We ran MACE-MPA-0+D3(BJ) (machine-learned potential) on ordered Na₀.₇₅Li₀.₂₅Cl₀.₇₅Br₀.₂₅ in P4/mmm (remark: doubtful: the cell and its end members may not have kept one structure) and found that its E_mix (ref. Li₄Cl₃Br and Na₄Cl₃Br, both Pm3̄m) is 21.69 meV/atom.